Q: What does DFT-r2SCAN give for Cl migration by the interstitial mechanism in RuO2 (space group P42/mnm) (at rest Cl takes a site of O and pushes that atom out, at the highest saddle for diffusion along [001], Cl next to 5 O and 3 Ru, host O displaced off the lattice sites) (remark: run without spin, though r2SCAN would give the crystal moments)?
A: The lower Cl vibrational frequency ħω normal to the jump path in a rigid host lattice is 37 meV and the vibrational quantum of Cl for the higher of two modes orthogonal to the reaction coordinate (rigid host) is 44 meV.

Q: What does DFT-r2SCAN give for interstitial Cl in Ti5Si3 (space group P63/mcm) (most stable site, Cl next to 6 Ti)?
A: The lowest of the three local vibrational mode energies of Cl (host atoms fixed) is 36 meV, the ħω_2 of Cl in the frozen host (ω1 ≤ ω2 ≤ ω3) is 38 meV and the energy of the highest of the three local vibrational modes of Cl in a frozen host lattice is 38 meV.